Computed values

formula  space group  case  measured  method  calculated minimum vertical band gap [eV]
ordered Mg0.75Zn0.25O  Pmm2, #25  under biaxial strain of -0.75% in the (010) plane  -  PBEsol  2.821
gallium(III) selenide (Ga2Se3)  P6_122, #178  pressure: 6 GPa  Ga2Se3 (α, sphalerite, F-43m) at ambient pressure: smallest direct gap = 2.1 eV  PBEsol  1.161
ordered Na0.5Li0.5H  P4/mmm, #123  -  -  HSEsol  4.878
Bi2PbTe4  -  2D form  -  HSE06@PBE  1.524